Task: estimate the r2SCAN+rVV10 result for Cs₂ReCl₆ (Fm3̄m).
Answer: single-crystal elastic constant C11 24.6 GPa, single-crystal elastic constant C12 11.6 GPa and single-crystal elastic constant C44 11.0 GPa

Task: estimate the DFT-r2SCAN result for AgRhSe₂ (R3̄m).
Answer: rate of change of the band gap with pressure -22.7 meV/GPa, theoretical derivative of the band gap with respect to ln V 1.74 eV, theoretical direct band gap deformation potential ∂E_g,dir/∂ln V 0.60 eV and modulus of hydrostatic compression 76.6 GPa